Calculated properties

| compound | space group | functional | bulk modulus K [GPa] |
|---|---|---|---|
| B2 Ni1 W1 | Pnma, no. 62 | r2SCAN | 326 |